Simulation summary

| Formula | System | Theory | d$_{NN}$(Cl–Ga) at q = -1 [angstrom] | Chlorine displacement from the lattice site in the -1 charge state [angstrom] | d$_{NN}$(Cl–Ga) at q = -2 [angstrom] | Chlorine displacement from the lattice site in the -2 charge state [angstrom] |
|---|---|---|---|---|---|---|
| GaP | Cl at the P position (Cl$_{P}$) | r²SCAN | 2.35 | 1.23 | 2.25 | 1.39 |